DFT results

Task: estimate the PBE0 result for ordered Ge0.5Sn0.5Se0.375S0.125Te0.5 [Pm] (remark: doubtful: it includes the strain energy of another functional's geometry).
Answer: energy relative to the composition-weighted average of GeSnSTe and GeSnSeTe in their R3m forms -0.470 meV atom⁻¹